compound	space group	case	method	remark	result	observed
LiInSnTe3Se	P1	-	DFT-PBEsol	-	lowest optical phonon at the zone centre (negative if imaginary) 40.30 cm⁻¹	-
Al2GaSb3	R3, No. 146	-	DFT (LDA)	-	volume 28.1 Å³ per atom	-
Hf2TiSi6	C222, No. 21	-	AM05	-	density of states within about 0.2 eV of the Fermi level 0.387 states/eV per atom	-
K2InBiCl6	R3, No. 146	-	PET-MAD-S 1.6 (machine-learned potential)	-	volume 33.8 Å³ per atom	-
Sc2AuIn	P4/mmm, No. 123	at 2 GPa	SCAN	-	volume 20.2 Å³ per atom	-
Pt2CuAl4	P4/mmm, No. 123	-	OFR2	doubtful: it includes the strain energy of another functional's geometry	formation energy -0.77 eV per atom	-
Ag2RaSiS4	I-42m, No. 121	-	DFT-HSE06	-	theoretical smallest direct gap 2.844 eV	-
germanium(IV) sulfide-II	-	-	DFT-PBEsol	-	theoretical band gap 2.36 eV	GeS2 (phase not stated): band gap = 3.4 eV
Pd2Si (palladium silicide)	P4/nmm, No. 129	-	DFT-HSE06	-	theoretical band gap 0.00 eV	Pd2Si (P-62m): band gap = 0 eV (a metal, no gap)
Pb3HgSe2Te2	P3m1, No. 156	-	DFT-HSE06	-	volume 40.2 Å³ per atom	-
BN (boron nitride)	P-6m2, No. 187	+1% uniaxial strain along [0001]	r²SCAN+rVV10	-	lowest optical phonon at the zone centre (negative if imaginary) 52.18 cm⁻¹	-
CaIn2O4 (calcium indate)	Cmcm, No. 63	-	PET-OMAD-S (machine-learned potential)	-	shear modulus (Hill average) 63.96 GPa; Young's modulus (Hill average) 166.8 GPa; Poisson's ratio (Hill average) 0.304; longitudinal speed of sound in a polycrystal 6.014 km/s; transverse speed of sound in a polycrystal 3.192 km/s; elastic Debye temperature 456.3 K	-